DFT results

Calculations on Bi$_2$O$_6$SnZn (R3) with DFT-PBEsol yield an elastic constant C13 of 53.30 GPa, an elastic constant C33 of 127.5 GPa, an elastic constant C44 of 31.47 GPa, a Poisson's ratio (Hill average) of 0.362, a longitudinal speed of sound in a polycrystal of 4.093 km/s and a transverse speed of sound in a polycrystal of 1.906 km/s.
With DFT-r2SCAN, we obtain for In3ScN4 (P3m1) (on the lattice of In3AlN4) an elastic constant C13 of 145.5 GPa, an elastic constant C33 of 261.7 GPa, an elastic constant C44 of 41.32 GPa, a Poisson's ratio (Hill average) of 0.383, a longitudinal speed of sound in a polycrystal of 6.271 km/s and a transverse speed of sound in a polycrystal of 2.734 km/s.
Calculations on N$_8$Si$_3$Zr$_3$ (R$\bar{3}$m) with DFT-PBEsol yield an elastic constant C13 of 148.0 GPa, an elastic constant C33 of 450.4 GPa, an elastic constant C44 of 72.15 GPa, a Poisson's ratio (Hill average) of 0.340, a longitudinal speed of sound in a polycrystal of 8.150 km/s and a transverse speed of sound in a polycrystal of 4.013 km/s.
Calculations on GeN$_2$Zn (R$\bar{3}$m) with DFT-PBE yield an elastic constant C13 of 82.85 GPa, an elastic constant C33 of 407.2 GPa, an elastic constant C44 of 71.74 GPa, a Poisson's ratio (Hill average) of 0.260, a longitudinal speed of sound in a polycrystal of 7.048 km/s and a transverse speed of sound in a polycrystal of 4.011 km/s.
With PBE+D3(BJ), we obtain for Al$_3$As$_2$Sb (I$\bar{4}$m2) an elastic constant C13 of 49.74 GPa, an elastic constant C33 of 96.52 GPa, an elastic constant C44 of 46.01 GPa, a Poisson's ratio (Hill average) of 0.270, a Vickers hardness (empirical estimate) of 5.392 GPa and a longitudinal speed of sound in a polycrystal of 5.366 km/s.
With DFT (LDA), we obtain for CGe$_3$ (P3m1) an elastic constant C13 of 53.63 GPa, an elastic constant C33 of 262.1 GPa, an elastic constant C44 of 59.34 GPa, a Poisson's ratio (Hill average) of 0.254, a Vickers hardness (empirical estimate) of 9.213 GPa and a longitudinal speed of sound in a polycrystal of 5.609 km/s.
Calculations on B$_2$NP (R3m) with DFT-PBE yield an elastic constant C13 of 71.48 GPa, an elastic constant C33 of 599.7 GPa and an elastic constant C44 of 179.7 GPa.
Calculations on CuAu-I ordered InGaAs2 (P-4m2) with DFT (LDA) (remark: doubtful) yield an elastic constant C13 of 49.72 GPa, an elastic constant C33 of 97.68 GPa and an elastic constant C44 of 43.75 GPa.